Task: estimate the r²SCAN+rVV10 result for a surface Ni atom (bonded to 4 Si, and to N of the adsorbate; 0.2 Å above the adsorbate-free surface's top heavy atom; one of 2 alike) beside intact adsorbed Sn(NMe2)4 on clean (010) face of orthorhombic NiSi (Pnma, shortest axis b) (adsorption density 0.44 nm⁻²) (remark: the thin slab distorts; the surface is metastable, as it has a lower form; at best metastable, as a reacted form is lower).
Answer: shortest bond length Ni-Si 2.25 Å, longest bond length Ni-Si 2.33 Å and bond length Ni-N (to the adsorbate) 2.01 Å